Calculated properties

crystal & symmetry & system & method & remark & κ$_{lat}$ at 300 K with defect-induced IFC changes alone (defect mass set to zero) [W/m·K] \\
\hline
α-Ga$_{2}$O$_{3}$ & No. 167 & Mg interstitial (Mg$_{i}$), charge state +2, free-carrier scattering neglected, defect concentration 1 × 10²⁰ cm⁻³, directionally averaged & r2SCAN + T-matrix and Boltzmann transport & this method missed its lab check on dopants that give free carriers; the defect's scattering is probably a little low & 13.5 \\